{"compound": "Cr3AgO8", "space_group": "C2/m", "method": "AM05", "calculated band gap [eV]": 0.15}